Simulation summary

formula  symmetry  functional  reflectance at 450 nm [%]  reflectance at 550 nm [%]  reflectance at 633 nm [%]  reflectance at 650 nm [%]
Nb3SeS3  P6_3/m  r²SCAN  41  43  39  39
LaCu3Ti4O12  Im-3  r²SCAN+U  25  21  20  20